Simulation summary

Formula & Theory & Remark & Result \\
\hline
hexagonal Ru(0001)/orthorhombic antiperovskite Sr$_{3}$SiO(100) contact & r2SCAN+rVV10 with HSE06 band edges & this method failed a lab check: a barrier's change between two metals on one substrate & Schottky barrier Φ$_{n}$ 0.66 eV; Schottky barrier Φ$_{p}$ 0.02 eV \\
C2/m As2Te3(201) on I-42m Cu2HgSiTe4(001) & r2SCAN+rVV10 & - & ideal work of separation 0.29 J/m2; shortest nearest-neighbour distance across the interface 2.60 Å; interface dipole Δ -0.24 eV \\
delafossite PtCoO$_{2}$(0001) on top of hexagonal SrAgP(0001) & r2SCAN+rVV10 & this method failed a lab check: work of separation & ideal work of separation 3.91 J/m2 \\
monoclinic ZrS$_{3}$(001) on top of trigonal La$_{2}$O$_{2}$S(0001) & r2SCAN+rVV10 & - & ideal work of separation 0.41 J/m2; shortest nearest-neighbour distance across the interface 3.29 Å; interface dipole Δ -0.10 eV \\